First-principles data

r2SCAN predicts that Cu4NiRh (#123) (remark: without LO-TO splitting) has a top optical phonon of 272 cm⁻¹.
PET-OMAD-S (machine-learned potential) gives the (100) surface of Ta2NbSi2 (P4/mbm) (13.4 Å film) a surface energy of 2.67 J/m².